* a-SiC:H with 42 at.% H (modeled as Si40C44H60), reaction Si-Si + HF → Si-F + H-Si of one molecule with one Si-Si bond, at one 2.21 Å bond picked as typical, with the attacked Si bonded to 1 H, 2 C and 1 Si, and the leaving Si to 3 C and 1 Si at angles of 88°, 100° and 115° to the bond, in the product: r2SCAN+rVV10 (remark: the glass is a bond-switching model; other bonds change too; the attacked bond doesn't fully break) interatomic distance between the attacked and leaving silicon atoms 2.69 Å, distance of the molecule's fluorine atom from the attacked silicon atom 1.63 Å, distance d(F–H) between the molecule's F and the H being transferred 5.26 Å, distance between the leaving Si and the transferred H 1.46 Å
* hydrogenated amorphous Si network (H12Si108) in which 10% of the atoms are H, reaction Si-Si + H2 → Si-H + H-Si of one molecule with one Si-Si bond, at one 2.37 Å bond picked for a low transition state, with the attacked Si bonded to 4 Si, and the leaving Si to 4 Si at angles of 84°, 121° and 131° to the bond, in the product: r2SCAN+rVV10 (remark: a learned potential made the glass) interatomic distance between the attacked and leaving silicon atoms 3.13 Å, d(Si–H) between the attacked atom and the attacking atom from the molecule 1.50 Å, d(H_attacking–H_transferred) 1.99 Å, distance between the leaving Si and the transferred H 1.48 Å
* amorphous silicon nitride with excess silicon and 13 at.% incorporated H (SiN:H, simulated as Si52N56H16), reaction Si-Si + H2O → Si-OH + H-Si of one molecule with one Si-Si bond, at one 2.5 Å bond picked as typical, with the attacked Si bonded to 3 N and 1 Si, and the leaving Si to 3 N and 1 Si at angles of 81°, 109° and 133° to the bond, with the molecule beside it, before it reacts: r2SCAN+rVV10 (remark: the glass is a bond-switching model) interatomic distance between the attacked and leaving silicon atoms 2.50 Å, distance of the molecule's oxygen atom from the attacked silicon atom 3.97 Å, distance d(O–H) between the molecule's O and the H being transferred 0.98 Å, distance between the leaving Si and the transferred H 2.85 Å
* a-SiOₓ (x = 1.75, Si40O70 model), reaction Si-Si + HF → Si-F + H-Si of one molecule with one Si-Si bond, at one 2.32 Å bond picked as typical, with the attacked Si bonded to 3 O and 1 Si, and the leaving Si to 2 O and 2 Si at angles of 106°, 106° and 117° to the bond, with the molecule beside it, before it reacts: r2SCAN+rVV10 (remark: the glass is a bond-switching model) interatomic distance between the attacked and leaving silicon atoms 2.32 Å, distance of the molecule's fluorine atom from the attacked silicon atom 2.82 Å, distance d(F–H) between the molecule's F and the H being transferred 0.96 Å, distance between the leaving Si and the transferred H 4.36 Å